At the r2SCAN with HSE06 band edges level, ErSi on Si(110), with Cl segregation (remark: this method failed its lab check; 4f levels left out) shows an n-type SBH of 0.47 eV and a p-type SBH of 0.65 eV.

At the r²SCAN level, Rh2Si on Si(001), with segregated W shows a specific interfacial energy of 0.53 J/m^2.

According to r2SCAN+rVV10 with HSE06 band edges, GeS(100) [Pnma] on top of Te(10-10) [P3121] has a valence-band edge of GeS above that of Te of -0.46 eV and a conduction-band edge of GeS above that of Te of 0.81 eV.

At the r2SCAN+rVV10 level, a Cu6Sn5(100) [C2/c]/NaBr(110) [Fm-3m] junction shows a shortest interatomic distance across the interface of 2.54 angstrom and an interface dipole of 0.99 eV.